{"compound": "titanium carbide (TiC)", "space_group": "Fm-3m", "system": "vacancy-mediated migration of cadmium, replacing titanium, with a titanium-site vacancy as its partner", "method": "optB86b-vdW on r²SCAN geometries", "remark": "the same calculation in r2SCAN missed its lab check; a lower path may be missing", "activation energy of diffusion at a fixed vacancy concentration [eV]": 1.97}
{"compound": "HZO (HfZrO4)", "space_group": "Pc", "system": "Sc_Hf-N_O, polar orthorhombic phase, Hf and Zr in alternate (001) planes, charge +1, spin 1/2, on the O site with 2 Hf and 1 Zr at a mean 2.11 Å, about C1 symmetry, nucleus: Sc with 6 O at 2.00 to 2.27 Å and 1 N at 2.08 Å, part of the defect, 2.08 Å from the atom with the most spin", "method": "DD-PBE0 on HSE06 geometries", "remark": "not checked against measurements", "quadrupole coupling eQVzz/h of ⁴⁵Sc [MHz]": 24.4}
{"compound": "intermediate in the aqueous oxidation of the Si-H bond of Si-H at a corner of a ten-atom cage cut from silicon and capped with H, as on a (111) face (a cluster model of silicon) by ClO⁻", "system": "3 further explicit waters, etchant at 1 mol/L, multistep oxidation; at this point: adduct", "method": "ωB97M-V/SMD//B3LYP-D4", "Si-H Wiberg bond order (bond to the leaving group)": 0.89, "intrinsic atomic orbital charge on the central Si [e]": 0.36, "intrinsic atomic orbital charge on the leaving H [e]": -0.14, "Si-O Wiberg bond order (new bond)": 0.35}
{"compound": "silicon carbide (SiC)", "space_group": "P63mc", "system": "Si interstitial at the C-core 90° basal Shockley partial dislocation, 4H polytype, Burgers vector 1/3⟨1-100⟩, line along ⟨11-20⟩, glide plane (0001), core structure: glide set, with the single-period reconstruction, one defect per 12.3 Å of line", "method": "HSE06 on r²SCAN geometries", "remark": "not checked against measurements", "most stable charge state (at the core, Fermi level at mid-gap) [e]": 0.00, "most stable charge state (in the bulk, Fermi level at mid-gap) [e]": 2, "transition level above the bulk valence band (+1/0, at the core) [eV]": 1.43, "transition level above the bulk valence band (+3/+2, in the bulk) [eV]": 0.87, "transition level above the bulk valence band (+2/0, in the bulk) [eV]": 2.17}
{"compound": "O-vacancy defect near the interface of an amorphous La2O3 film on amorphous HfO2", "system": "z = 5.7 Å into a-La2O3 (z = 0 at interface 1), bonding neighbors: 4 La", "method": "TASK", "remark": "one site in one model; a nearby site is lower; a lower state of another sort isn't counted; not converged with the cell's size; the same calculation in HSE06 missed its lab check", "effective correlation energy U (charge 0) [eV]": -0.13}
{"compound": "a-In–Ga–Zn–O with cation ratio In:Ga:Zn = 3:1:1", "system": "metal with a share of the trapped electrons at interstitial H (charge -1; with two electrons trapped on metals)", "method": "LAK ΔSCF on r²SCAN geometries", "remark": "not checked against measurements; a learned potential made the glass; without the cell's charged background, about 0.2 eV higher per unit of positive charge; most sites may ionize in a larger cell; some sites aren't minima in HSE06; most sites include a lasting rearrangement of the glass; most sites are probably less stable than at charge +1", "core-level In 3d binding-energy shift (relative to its element's mean in the defect-free film, mean over 38 sites where that is In) [eV]": -0.38, "core-level In 3d binding-energy shift (relative to its element's mean in the defect-free film, lowest of 38 sites where that is In) [eV]": -1.00, "core-level In 3d binding-energy shift (relative to its element's mean in the defect-free film, highest of 38 sites where that is In) [eV]": 0.13, "core-level In 3d binding-energy shift (relative to its element's mean in the defect-free film, mean over the 13 sites where it's bonded to 3 O) [eV]": -0.33, "core-level In 3d binding-energy shift (relative to its element's mean in the defect-free film, mean over the 16 sites where it's bonded to 4 O) [eV]": -0.45, "core-level In 3d binding-energy shift (relative to its element's mean in the defect-free film, mean over the 9 sites where it's bonded to 5 O) [eV]": -0.31}
{"compound": "monoclinic ZrO2", "space_group": "P21/c", "system": "Ca on Zr's site next to Cl on O's site, charge -2, spin 1/2, on the O site with 3 Zr at a mean 2.09 Å, about C1 symmetry, nucleus: Cl with 2 Zr at 2.44 to 2.47 Å, 3 O at 2.62 to 2.78 Å and 1 Ca at 2.66 Å, part of the defect, 2.47 Å from the atom with the most spin", "method": "DD-PBE0 on HSE06 geometries", "quadrupole coupling eQVzz/h of ³⁵Cl [MHz]": -13.0, "net spin on the atom (in its Voronoi cell) [electrons]": 0.013}
{"compound": "La2Hf2O7 in the amorphous state", "system": "reaction Hf-O + H2O → Hf-OH + H-O of one molecule with one Hf-O bond, at a representative 2.27 Å Hf–O bond, attacked Hf coordinated by 6 O, leaving O by 2 Hf and 2 La at 90°, 97° and 171° to the bond", "method": "r²SCAN+rVV10", "remark": "this method missed its lab check on reaction energies; a learned potential made the glass; other bonds change too; the search is unsure in glasses with a metal; the molecule falls apart with no barrier; the energy may include a settling of the glass", "reaction energy (from the free gas and the empty glass, negative if favourable) [eV]": -0.54}
{"compound": "sublimation In2(C4H7O3)2(Me)4(s) → In2(C4H7O3)2(Me)4(g) (C4H7O3 has SMILES COC(=O)C(C)[O-])", "system": "molecular crystal, space group P1, 1 formula unit per primitive cell", "method": "rev-vdW-DF2", "remark": "this method missed its lab check on differences between like compounds; this functional's sublimation energies depend on the pseudopotentials", "static sublimation energy (no vibrations) [kJ/mol]": 121.9, "sublimation enthalpy at 298 K [kJ/mol]": 117.3, "energy to separate the crystal into unrelaxed molecules [kJ/mol]": 128.9, "energy change of a free molecule on relaxing from its shape in the crystal [kJ/mol]": -7.0}
{"compound": "cubic diamond (carbon)", "system": "Ca_C, N_defect = 1E+20 cm-3, zero defect charge", "method": "r²SCAN + T-matrix and Boltzmann transport", "remark": "this method missed its lab check; rough, as its electronic state depends on the k-points; sensitive to a small gap between the defect's levels", "reduction of the lattice thermal conductivity at 300 K [%]": 79, "added thermal resistivity at 300 K [m K/kW]": 1.6}
{"compound": "scandium monosilicide (ScSi)", "space_group": "Cmcm", "system": "atomic site-swapping disorder, degree of long-range order η = 0.75, 1 for perfect order, 0 for a random alloy", "method": "r²SCAN on PBEsol geometries", "remark": "the lattice partly rebuilt itself on relaxing; a cell changed shape, which a film might not allow; not fully relaxed", "rough share of the projected density of states at the Fermi level (on Sc) [%]": 88, "rough share of the projected density of states at the Fermi level (on Si) [%]": 12}
{"compound": "I-substituted cubic ZnS (F-43m) ([I] = 8.0×10²⁰ cm⁻³, 3.12% of S sites)", "system": "periodic neutral impurities, r2SCAN lattice of the undoped host", "method": "r²SCAN", "remark": "the same calculation in HSE06 missed its lab check", "change from spin-orbit coupling in the optical effective mass (undoped host with as many electrons in rigid bands) [%]": 0.0}
{"compound": "amorphous Ga-Zn oxide (Ga:Zn = 1:2)", "system": "Zn atom (neighbours O at 1.96, 1.97, 2.02 and 2.06 Å; nearest metal Zn at 2.86 Å; 3.05 Å from the defect) at interstitial H (charge +1; as a hydroxyl; nearest metals Zn at 2.3 Å, Zn at 2.4 Å, Ga at 2.6 Å, Zn at 2.7 Å and Zn at 3.1 Å)", "method": "LAK ΔSCF on r²SCAN geometries", "remark": "not checked against measurements; a learned potential made the glass; includes a lasting rearrangement of the glass; without the cell's charged background, about 0.2 eV higher per unit of positive charge", "core-level Zn 2p binding-energy shift (relative to its element's mean in the defect-free film) [eV]": 0.24}
{"compound": "SiH2I2* → SiH2I* + I* (MnP-type RhSi(011), b < a < c, Si-terminated, precovered with 12.6 Si nm⁻²)", "system": "1.58 nm² of surface per periodic cell", "method": "optB88-vdW//rev-vdW-DF2", "remark": "not checked against measurements; the search may have missed a lower arrangement of the layer", "reaction energy (each species adsorbed separately) [eV]": -0.97}
{"compound": "free-standing (001) slab of monoclinic (P21/c) Hf0.5Zr0.5O2 with 6 cation layers", "system": "2×1 cell with Hf and Zr in alternating planes, unpassivated surfaces, 2 La replacing Hf and 1 O vacancy per 53-Å² cell, dopants centrally placed", "method": "one-shot HSE06 on r²SCAN+rVV10 orbitals and geometries", "remark": "not checked against measurements; the k-mesh can miss a band edge", "ionisation energy (face with the higher vacuum level before doping) [eV]": 8.36, "ionisation energy (face with the lower vacuum level before doping) [eV]": 8.12, "electron affinity (face with the higher vacuum level before doping) [eV]": 3.49, "electron affinity (face with the lower vacuum level before doping) [eV]": 3.25, "theoretical band gap (counting any surface states) [eV]": 4.9}
{"compound": "clean ZrN(100) surface", "system": "ordered monolayer of the phosphonic acid C12H27O3P (R-PO(OH)2 → RPO3H* + ½ H2, R = dodecyl), surface density 3.18 molecules per nm², 1 in each cell", "method": "rev-vdW-DF2", "remark": "not checked against measurements", "reaction energy per molecule (from the uncoated surface and the gas, negative if favourable) [eV]": -4.77, "reaction energy per area (from the uncoated surface and the gas, negative if favourable) [eV/nm²]": -15.2, "work function of the uncoated surface [eV]": 2.73}
{"compound": "first intermediate in the aqueous cleavage of the Si-O bond of Si(OH)3-OHf(OH)3 (a cluster model of a silicate of Hf) by H3PO4", "system": "3 further explicit waters, etchant at 1 mol/L, associative path; at this point: adduct", "method": "B3LYP-D4/C-PCM", "Si-O distance (bond to the leaving group) [Å]": 1.613}
{"compound": "reaction SiN(C(CH3)(NCH(CH3)2))(CH(CH3)2)* → iPr-amd* + Si* on Ni/Si-terminated NiSi(010) (axes b < a < c)", "system": "iPr-amd: N,N'-diisopropylacetamidinate", "method": "r²SCAN+rVV10//rev-vdW-DF2", "remark": "not checked against measurements; the surface itself rearranges", "reaction energy (each species adsorbed separately) [eV]": -0.35}
{"compound": "the reaction Al(C2H5)3* → Al(C2H5)2* + C2H5* on Al/Ir-terminated IrAl(110) precovered with 9.8 F per nm²", "system": "1.02 nm² cell", "method": "optB88-vdW//rev-vdW-DF2", "remark": "the same calculation in rev-vdW-DF2 missed its lab check on clean surfaces' barriers; the layer has a lower arrangement that the search missed; the saddle has no imaginary mode on a rigid slab; the surface itself rearranges; the search may have missed a lower arrangement of the layer; may include a further rebuilding of the surface; any barrier to entering the layer is left out", "energy of the transition state relative to the gas-phase reactant [eV]": -2.23}
{"compound": "the reaction CH2CCHC* → CHCCHC* + H* on Al/Cu-terminated θ-CuAl2(101)", "method": "r²SCAN+rVV10//rev-vdW-DF2", "remark": "not checked against measurements", "reaction energy (each species adsorbed separately) [eV]": 0.60}
{"compound": "cubic gallium antimonide", "system": "Er_Ga, uncharged, Er shifted off its lattice site, akin to an interstitial next to a vacancy, 1E20 defects per cm³", "method": "PBEsol (partly with r²SCAN force constants) + T-matrix and Boltzmann transport", "remark": "the same calculation in r2SCAN missed its lab check; from a small supercell, whose images affect the defect strongly; the host's gap nearly or wholly closes in this functional", "lattice thermal conductivity at 200 K [W/(m K)]": 12.7, "lattice thermal conductivity at 400 K [W/(m K)]": 7.67, "lattice thermal conductivity at 600 K [W/(m K)]": 5.58}
{"compound": "CH3CH2I* on PF3-precovered Ir(111), 2.9 PF3 nm⁻²", "system": "1.03 nm² of surface per periodic cell", "method": "rev-vdW-DF2", "shortest bond from adsorbate I to surface Ir [Å]": 2.66, "C-H bond length within the adsorbate [Å]": 1.10, "C-C bond length within the adsorbate [Å]": 1.51, "C-I bond length within the adsorbate [Å]": 2.21}
{"compound": "gas-phase ligand exchange CpIr(COD) + HCOOH → Ir(HCOO)(COD) + CpH", "system": "cod: 1,5-cyclooctadiene", "method": "transition-state theory with Eckart tunneling on PBE0-D3(BJ)//ωB97X-D3(BJ)", "remark": "the same calculation in ωB97M-V missed its lab check on rates; part of the path wasn't followed, so the barrier may be higher", "log10 of the rate constant in cm³ molecule⁻¹ s⁻¹ (100 °C, high-pressure limit)": -28.7, "log10 of the rate constant in cm³ molecule⁻¹ s⁻¹ (200 °C, high-pressure limit)": -25.8, "log10 of the rate constant in cm³ molecule⁻¹ s⁻¹ (300 °C, high-pressure limit)": -23.9, "log10 of the rate constant in cm³ molecule⁻¹ s⁻¹ (400 °C, high-pressure limit)": -22.6}
{"compound": "interstitial H atom close to the interface of amorphous Al2O3 with single-layer MoS2", "system": "0.4 Å into monolayer MoS2 from interface 1, bonded to 1 O in charge state +1 and to 1 S in charge state -1", "method": "TASK", "remark": "one site in one model; one charge is only metastable; includes a wider rearrangement of the stack; its depth differs with its charge; the same calculation in HSE06 missed its lab check", "transition level above valence band of monolayer MoS2 (+1/0) [eV]": 3.99}
{"compound": "H adsorbed on clean Au(100), coverage 11.9 nm⁻²", "system": "simulation cell with a 1.34 nm² cross-section parallel to the surface", "method": "r²SCAN+rVV10", "remark": "this method missed its lab check on level shifts", "work function [eV]": 5.30, "change in work function from the unmodified surface [eV]": 0.18}
{"compound": "O vacancy close to the o-HfO2(100)/a-SiO2 heterointerface", "system": "5.0 Å into the amorphous SiO2 from interface 1, total charge 0, reaction: Si-Si + a free H atom → Si• + H-Si, or a bridge of H", "method": "r²SCAN+rVV10 + transition-state theory with a kT/h prefactor", "remark": "one path at one site in one model; an end point may not be fully relaxed; may include a change elsewhere in the stack; not checked against measurements", "log10 of the zero-point-corrected reverse rate per second (at 125 °C)": -2.8, "log10 of the zero-point-corrected reverse rate per second (at 400 °C)": 3.8}
{"compound": "a Ga vacancy near the interface of Al2O3 on As-terminated In0.5Ga0.5As(001)", "system": "5.4 Å into the In0.5Ga0.5As from interface 1, the upper As-terminated (001) face of In0.5Ga0.5As against Al2O3, at a site bonded to 4 As", "method": "r²SCAN", "remark": "one site in one model; a metastable level in HSE06; the defect moves or rebonds away from this site; not converged with the cell's size; the same calculation in HSE06 missed its lab check", "transition level above valence band of In0.5Ga0.5As (0/-1) [eV]": 0.19}
{"compound": "interstitial H near the Si3N4/GaN interfaces on both polar faces", "system": "2.7 Å into a-Si3N4, interface 1 = Ga-face (0001) GaN in contact with Si3N4, 1 N bonding in the +2 charge state, 1 Si bonding in the -1 charge state, Fermi energy at the GaN VBM, H2 molecules as reference", "method": "r²SCAN", "remark": "one site in one model; its depth differs with its charge; not checked against measurements", "formation energy (charge -1) [eV]": 2.73}
{"compound": "silicon (Si)", "space_group": "Fd-3m", "system": "Ge at an Si lattice site, negative Frank partial (vacancy type),, Burgers vector 1/3⟨111⟩, line along ⟨110⟩, fault plane (111), core structure: 5/7 ring, with every atom fourfold, one defect per 15.4 Å of line", "method": "HSE06 on r²SCAN geometries", "remark": "the same calculation in r2SCAN missed its lab check", "binding energy to the dislocation (positive if they attract, charge 0) [eV]": 0.15}
{"compound": "HF2⁻-mediated Zr–O bond scission in the ZrO2 model cluster Zr(OH)3-OZr(OH)3 in water", "system": "no extra explicit H2O, [etchant] = 1 M, pathway where the new group coordinates to the metal first", "method": "ωB97M-V/SMD//B3LYP-D4", "remark": "this method missed its lab check; includes the metal's uptake of water; the metal may hold too few waters; with so few waters the separated reactants lie too high, so the etchant seems too reactive; forms with a further bridge, which can be much lower, were left out", "Gibbs energy of the reactant complex relative to the separated reactants (25 °C) [kJ/mol]": 1.7, "Gibbs energy of the first transition state relative to the separated reactants (Zr-F forms and H transfer, 25 °C) [kJ/mol]": 4.7, "Gibbs energy of the first intermediate relative to the separated reactants (with the bond whole and a new group other than water on the metal, 25 °C) [kJ/mol]": -50.7, "Gibbs energy of the second transition state relative to the separated reactants (Zr-F forms, 25 °C) [kJ/mol]": -35.3, "Gibbs energy of the second intermediate relative to the separated reactants (with the bond whole and a new group other than water on the metal, 25 °C) [kJ/mol]": -111.2, "Gibbs energy of the third transition state relative to the separated reactants (H transfer, 25 °C) [kJ/mol]": -42.9}
{"compound": "C5H5 overlayer on Al-terminated Ni2Al3(10-11)", "system": "1.21 nm² of surface per periodic cell", "method": "RPBE//rev-vdW-DF2", "remark": "not checked against measurements; a forced packing, past saturation", "mean formation energy per adsorbate (5.8 per nm², against CH4(g) and H2(g)) [eV]": 7.74}
{"compound": "reaction Ti(N(CH3)2)2Cl2* + H* → Ti(N(CH3)2)Cl2* + HN(CH3)2* on Al-terminated γ-TiAl(110) precovered with 6.6 H per nm²", "system": "1.37 nm² of surface per periodic cell", "method": "rev-vdW-DF2", "remark": "this method missed its lab check on clean surfaces' barriers; the layer rearranges into a lower form than its reference; the layer has a lower arrangement that the search missed; the barrier may be too low, as DFT didn't follow the whole path; DFT didn't follow the whole path", "activation barrier from the separately adsorbed reactants [eV]": 1.88}